DFT results

- CaAlVO₅ [C2/c, No. 15]: r2SCAN+rVV10 enthalpy of formation -3.10 eV/atom